* Ga2Co21B6 in Fm-3m, under 4 GPa pressure: PBEsol calculated energy band gap 0.0 eV
* Ag6Pt in I4/mmm: PET-OMat-S (machine-learned potential) bulk modulus 102 GPa